Simulation summary

Compound & Case & Method & Remark & gas permeation barrier, taken as the maximum insertion energy along the easiest path through the glass with respect to the free gas (median of 5 supercells) [eV] & E$_{perm}$ incl. ZPE (top of easiest path through the glass vs. free gas, median of 5 cells) [eV] & Migration barrier from the lowest-energy site to the highest saddle point on the most favorable path through the glass, median across 5 simulation cells [eV] & Median ZPE-corrected diffusion barrier over 5 cells, from the most stable site to the highest point of the easiest path through the amorphous network [eV] \\
\hline
amorphous hydrogenated carbon (a-C:H) containing 36 at.% hydrogen (C$_{96}$H$_{54}$ model) & one CO molecule & r2SCAN+rVV10 & not checked against measurements; the glass is a bond-switching model; for the intact gas, which may also react with the glass; in some cells a lower path may be missing & 1.65 & 1.71 & 1.57 & 1.60 \\